DFT results

D03 Fe₃Ge by MS2 => calculated bandgap 0.0 eV
La2PbSnO6 (space group R-3) by GGA-PBEsol => directionally averaged hole effective mass (harmonic mean) 1.978 m_e
HfZr₃N₄ (space group Cmmm), (010) in-plane biaxial strain of +0.8% by GGA-PBEsol => calculated bandgap 0.0 eV
titania (space group P4₂/mnm), at the lattice parameters of GeO₂ by GGA-PBE => calculated Eg^dir 1.856 eV [observed: unstrained TiO2 (rutile, P42/mnm): smallest direct gap = 3.2 eV]